Simulation summary

crystal	space group	system	method	result
triclinic C14H10N4O4	P-1	under 0.5 GPa pressure	DD-r2SCANH	calculated band gap 6.3 eV
monoclinic ZrSnSe2Te2	P2/m	-	LDA	K_0 36 GPa